{"compound": "Ag2CuIn4", "space_group": "#12", "system": "(110) slab, t_film = 12.2 Å", "method": "PBEsol", "surface formation energy [J/m^2]": 0.88}
{"compound": "AlY8", "space_group": "#139", "system": "(110) slab, t_film = 7.4 Å", "method": "rMS-RPBEl", "vacuum work function [eV]": 2.85}